| Crystal | Case | Method | Remark | Lower limit of log10 of the uptake rate on oxidised Ru over that on SiO2 (250 °C) | Upper limit of log10 of the uptake rate on oxidised Ru over that on SiO2 (250 °C) |
|---|---|---|---|---|---|
| disordered RuO2 layer on Ru(0001), with 3.8 OH per nm² (a model of ruthenium's native oxide) versus amorphous SiO2 with 4.1 OH per nm² | initial uptake of MoCl5 after the inhibitor (dimethylamino)trimethylsilane (100 Pa; a full layer wherever it stays), precursor at 10 Pa | transition-state theory on r²SCAN+rVV10 (no better than guessing on published processes) | this method missed its lab check on sticking probabilities; first steps on ideal surfaces, not a film's selectivity; one patch of a glass that a learned potential made; the limits are for a further step that takes 1 s or no time; the slab has a lower form; this approach missed its lab check on selectivity; uptake on oxidised Ru may be too low | 2.2 | 8.9 |